Computed values

Calculations on trigonal InGaAl4P6 (space group No. 156) (-3% equibiaxial strain in (0001)) with r²SCAN yield a calculated lowest direct bandgap of 2.097 eV.